Calculated properties

With transition-state theory on r2SCAN+rVV10 (no better than guessing on published processes), we obtain for the initial uptake of Hf(NO3)4 after the inhibitor acetic acid (100 Pa; a full layer wherever it stays) on bare W(110) versus amorphous Si3N4 with 4.3 NH2 and 4.3 NH per nm² (precursor at 10 Pa) (remark: this method missed its lab check on sticking probabilities; first steps on ideal surfaces, not a film's selectivity; one patch of a glass that a learned potential made; the slab has a lower form; this approach missed its lab check on selectivity; uptake on Si3N4 is rough; uptake on W(110) is rough) a log10(R_W(110)/R_Si3N4) for uptake at 150 °C of 12.5, a log10(R_W(110)/R_Si3N4) for uptake at 250 °C of 11.5 and a log10(R_W(110)/R_Si3N4) for uptake at 350 °C of 10.8.